Calculated properties

Calculations on Y₇Cu₁₆CoO₃₂ (P1) with r²SCAN+U yield a shear modulus of 68 GPa and an E of 179 GPa.

Calculations on Y₄SbS₂ (Cmcm) with DFT-r2SCAN yield a formation enthalpy of -1.7 eV/atom.

With r²SCAN+rVV10, we obtain for the (001) face of Tl₂ThTe₃ (C2/m) (remark: may be polar) a surface energy of 0.6 J/m^2.

Calculations on Th₄GeAs₃ (Pm3̄m) with r²SCAN+rVV10 yield a mass density of 9.36 g/cm^3, an energy relative to competing phases of -3 meV atom⁻¹, a cohesive energy (E_coh) of 6.28 eV/atom and a total density of states (TDOS) at EF of 0.50 per eV per atom.

Calculations on Zr₃V₃C (Fd3̄m) (compare: mixture) with DFT-PBEsol yield a PBEsol equilibrium volume of 15.78 A^3/atom, a formation energy calculated with the PBEsol functional of -0.223 eV/atom and a largest magnetic moment on any atom in GGA-PBEsol of 0.00 μB.

Calculations on pyrochlore Y₂Ti₂O₇ with DFT-HSE06 yield a computed electronic band gap of 4.5 eV.

Calculations on Cu on Zn's site in Ag2ZnIn2S5 (Cm) with the study of a defect (r²SCAN, against HSE06's band edges) yield a ΔEf of the defect at midgap under optimal growth conditions for its formation of 0.04 eV.

Calculations on BeB₂C₂ (Pmmn) with HSEsol yield a magnetization M of 0.0 Bohr magnetons per atom.

Calculations on Cu₂AuInBi₂ (Cmcm) with r²SCAN+rVV10 yield a V/N of 22 A^3/atom.

Calculations on the (121) face of orthorhombic LaInO₃ with DFT-r2SCAN (remark: on (121), next to La and O) yield a dissociation barrier of adsorbed H₂ (r2SCAN) of 0.35 eV and an ETS for H₂ dissociation in r2SCAN of 0.22 eV.

With r²SCAN+rVV10, we obtain for Sr3Sb2O (Cmcm) a magnetization M of 0.0 Bohr magnetons per atom.

Calculations on the (112) face of Sr₅Sn₂Bi (I4/mcm) with DFT-r2SCAN yield a surface energy of 0.6 J/m^2.